formula, system, functional, remark, result
"polar orthorhombic (Pca21) ZrO2 with Y on 6.25% of the cation sites, compensating vacancies on 1.56% of the O sites and uncompensated vacancies on 3.12% of the O sites", "stress-free, one quasi-random Zr30Y2O61 cell, lowest unconstrained path found for polarization reversal in 32 formula units", HSE06 on r2SCAN+rVV10 geometries, the saddle is unconfirmed, calculated band gap (at the transition state) 1.75 eV
wurtzite Al0.83Sc0.17N with Lu on 4.17% of the cation sites, "stress-free, one quasi-random Al38Sc8Lu2N48 cell", DFT-HSE06, this method missed its lab check, calculated band gap (counting any defect levels) 5.06 eV
"TiO2:Ce (rutile, 3 Ce_Ti in 8 f.u.)", "single SQS, zero stress, space group C2", DD-PBE0 on r2SCAN+rVV10 geometries, not checked against measurements, calculated band gap 3.24 eV
tetragonal (P42/nmc) ZrO2 with Ce on 12.5% of the cation sites, "clamped to the polar phase's (001) plane at 0% biaxial strain, in its own lowest orientation, one quasi-random Zr28Ce4O64 cell", HSE06 on r2SCAN+rVV10 geometries, not checked against measurements, calculated band gap (counting any defect levels) 4.11 eV
antipolar orthorhombic (Pbca) ZrO2 with Ti on 6.25% of the cation sites, "clamped to the polar phase's (111) plane at -1% biaxial strain, in its own lowest orientation, one quasi-random Zr30Ti2O64 cell", HSE06 on r2SCAN+rVV10 geometries, not checked against measurements, calculated band gap (counting any defect levels) 4.69 eV
wurtzite Al0.75Sc0.25N with Ca on 8.33% of the cation sites and Hf on 8.33% of the cation sites, "stress-free, one quasi-random Al28Sc12Hf4Ca4N48 cell", DFT-HSE06, this method missed its lab check, calculated band gap (counting any defect levels) 3.36 eV
wurtzite Al0.83Sc0.17N with 33.3% Ga on the cation sublattice, "zero stress, single Al24Ga16Sc8N48 SQS, homogeneous polarization switching via the nonpolar h-BN-like phase", HSE06 on r2SCAN+rVV10 geometries, -, calculated band gap (at the transition state) 3.54 eV
cation-codoped polar orthorhombic Hf0.5Zr0.5O2 containing Sc (6.25% of cation sites) and Ta (6.25% of cation sites), "0 GPa, one Hf14Zr14Sc2Ta2O64 quasirandom supercell, spatially uniform +P to −P switching, cross-plane oxygen motion through Pbcm", HSE06 on r2SCAN+rVV10 geometries, -, calculated band gap (at the transition state) 5.24 eV
cation-codoped polar orthorhombic ZrO2 containing Y (6.25% of cation sites) and Ta (6.25% of cation sites), "(001) thin film, in-plane biaxial strain -2%, one Zr28Y2Ta2O64 quasirandom supercell, homogeneous ferroelectric switching along the polar/spacer layer-exchange path", HSE06 on r2SCAN+rVV10 geometries, -, calculated band gap (at the transition state) 5.36 eV
"(Ca, Ta)-codoped w-GaN with Ca on 8.33% and Ta on 4.17% of cation sites", "zero stress, single Ga42Ca4Ta2N48 SQS, homogeneous polarization switching via the nonpolar h-BN-like phase", HSE06 on r2SCAN+rVV10 geometries, -, calculated band gap (at the transition state) 2.51 eV
"antipolar Pbca phase of ZrO2 with In and Nb substituted on 6.25% and 6.25% of the cation sites, respectively", "no applied stress, one SQS realization with cell contents Zr28In2Nb2O64", HSE06 on r2SCAN+rVV10 geometries, not checked against measurements, calculated band gap (counting any defect levels) 4.74 eV
"(Sr, Sn)-codoped w-AlN with Sr on 4.17% and Sn on 4.17% of cation sites", "no applied stress, one quasirandom Al44Sr2Sn2N48 supercell, lowest-energy route found for polarity inversion of 48 f.u., path unconstrained", HSE06 on r2SCAN+rVV10 geometries, -, calculated band gap (at the transition state) 3.73 eV
w-LiI with a 180° domain wall on (31-40), "IDB* inversion domain boundary, kinks every 3½ unit cells, wall step by motion of these kinks", HSE06 on r2SCAN+rVV10 geometries, not checked against measurements; small changes of the gap are unreliable, "calculated band gap (of a single domain, on the supercell's k-mesh) 5.41 eV; calculated band gap (with the walls, on the supercell's k-mesh) 5.38 eV; valence band edge relative to a single domain's 0.03 eV; conduction band edge relative to a single domain's 0.00 eV"
polar orthorhombic (Pca21) ZrO2 with La on 6.25% of the cation sites and compensating vacancies on 1.56% of the O sites, "(001) film at +1% biaxial strain, one quasi-random Zr30La2O63 cell", HSE06 on r2SCAN+rVV10 geometries, not checked against measurements, calculated band gap (counting any defect levels) 4.87 eV
monolayer WSSe (S-W-Se from bottom to top) on monolayer WSe2 with AbA BcB stacking, "bottom-up stacking notation, uppercase anions, strained into a commensurate 1×1 cell", HSE06 on r2SCAN+rVV10 geometries, not checked against measurements, calculated band gap 1.35 eV
8-formula-unit perovskite SrHfO3 cell containing 1 Ca in place of Hf and 1 vacant O site, "lowest-energy configuration found, zero stress, space group P1", HSE06 on r2SCAN+rVV10 geometries, not checked against measurements, calculated band gap 4.16 eV